Simulation summary

Calculations on Cd4SSe2Te (I-42m, No. 121) with PET-OMAD-S (machine-learned potential) yield a Hill-averaged shear modulus GH of 14.36 GPa, an aggregate Young's modulus Y (VRH) of 39.28 GPa, a stiffness matrix element C11 of 59.94 GPa, a stiffness matrix element C12 of 44.01 GPa, a stiffness matrix element C13 of 44.24 GPa and a stiffness matrix element C33 of 60.29 GPa.
Calculations on Al5AsN2Sb2 (Imm2, No. 44) with SevenNet-0 (machine-learned potential) yield a Hill-averaged shear modulus GH of 19.35 GPa, an aggregate Young's modulus Y (VRH) of 53.32 GPa, a maximum zone-centre phonon frequency ω_max of the modelled cell of 546.8 cm-1, a νH of 0.378, a longitudinal wave speed cL in a polycrystal of 4.712 km/s and a shear sound speed (polycrystalline) of 2.087 km/s.
With PET-OMat-S (machine-learned potential), we obtain for Al2Fe5 (R-3m, No. 166) a Hill-averaged shear modulus GH of 68.62 GPa, an aggregate Young's modulus Y (VRH) of 177.0 GPa, a stiffness matrix element C11 of 279.8 GPa, a stiffness matrix element C12 of 91.53 GPa, a stiffness matrix element C13 of 51.91 GPa and a stiffness matrix element C33 of 310.4 GPa.
With GGA-PBEsol, we obtain for Ca2Mn2VO8 (C2) a Hill-averaged shear modulus GH of 57.63 GPa, an aggregate Young's modulus Y (VRH) of 151.5 GPa, a maximum zone-centre phonon frequency ω_max of the modelled cell of 689.7 cm-1, a maximum local spin moment of 2.567 Bohr magnetons, an alloy formation enthalpy from the C2/m parent compounds Ca2V3O8 and Ca2Mn3O8 of -12.80 meV atom⁻¹ and a νH of 0.314.
With PET-OMat-S+D3(BJ) (machine-learned potential), we obtain for In6As5P (P31m) a Hill-averaged shear modulus GH of 25.70 GPa, an aggregate Young's modulus Y (VRH) of 66.58 GPa, a maximum zone-centre phonon frequency ω_max of the modelled cell of 303.9 cm-1, an alloy formation enthalpy from the P63mc parent compounds InP and InAs of 2.073 meV atom⁻¹, a νH of 0.295 and an empirical Vickers hardness estimate of 3.881 GPa.
With r²SCAN, we obtain for KScTe4 (P4/nbm, No. 125) a Hill-averaged shear modulus GH of 18.39 GPa, an aggregate Young's modulus Y (VRH) of 46.06 GPa, a stiffness matrix element C11 of 67.91 GPa, a stiffness matrix element C12 of 47.63 GPa, a stiffness matrix element C13 of 9.88 GPa and a stiffness matrix element C33 of 38.40 GPa.
With MACE-MPA-0 (machine-learned potential), we obtain for Fe4Ni10PdPt (P2/m, No. 10) a Hill-averaged shear modulus GH of 95.37 GPa, an aggregate Young's modulus Y (VRH) of 247.9 GPa, a maximum zone-centre phonon frequency ω_max of the modelled cell of 260.8 cm-1, an alloy formation enthalpy from the Pbam parent compounds Fe2PdNi5 and Fe2PtNi5 of 0.118 meV atom⁻¹, a νH of 0.300 and a longitudinal wave speed cL in a polycrystal of 5.848 km/s.
Calculations on CoPtZr4 (P4/mcc, No. 124) with PET-OMat-S (machine-learned potential) yield a Hill-averaged shear modulus GH of 29.54 GPa, an aggregate Young's modulus Y (VRH) of 81.87 GPa, a stiffness matrix element C11 of 172.5 GPa, a stiffness matrix element C12 of 134.0 GPa, a stiffness matrix element C13 of 72.17 GPa and a stiffness matrix element C33 of 179.3 GPa.